Formula	Space group	Method	Result
eulytite (bismuth orthosilicate)	-	DD-r²SCANH with spin-orbit coupling	Eg^dir − Eg (DD-r2SCANH) 0.07 eV
As1 Ca4 Si1	P4/mmm	r²SCAN	line resistivity at 8 nm linewidth and 300 K (square cross-section, r2SCAN with any spin-orbit coupling correction) 82.5 uOhm cm; τ_Drude (300 K, r2SCAN, SOC-corrected where applicable) 13.0 fs; Ziman resistivity ρe-ph at T = 77 K (r²SCAN plus SOC correction, if any) 7.91 uOhm cm; plasma energy ħω_p calculated with r2SCAN, including any SOC shift 2.63 eV; phonon-limited TCR at 300 K (r2SCAN, including any SOC correction) 0.365 % per K; ρ_max/ρ_min over crystal directions 1.10